First-principles data

Compound, Space group, Case, Theory, Result
intermetallic TaMo3, #123, -, DFT-PBEsol, K_0 264 GPa
HfSiC2, R3m, -2.4% biaxial strain in the (0001) plane, MACE-MPA-0 (machine-learned potential), E_strain 12.69 meV/atom; mean biaxial stress (tension positive) -6.574 GPa